Simulation summary

With rev-vdW-DF2//r²SCAN+rVV10, we obtain for the etch step (*O)3Si(NH2) + HF(g) → (*O)3SiF + NH3(g) (HF replacing NH2) on (101) face of α-cristobalite SiO2 carrying 4.9 NH2 per nm² (1.63 nm² cell) (remark: not checked against measurements; the surface is metastable, as it has a lower form) a pre-reaction adsorption energy (negative = favorable) of -0.66 eV, an energy of the separated products relative to the separated reactants of -0.59 eV, a ΔE on going from isolated reactants to isolated products at the preferred site among those tested of -0.75 eV, a final-state energy relative to the separated reactants (products still adsorbed) of -0.93 eV and an energy required to desorb the volatile reaction product of 0.35 eV.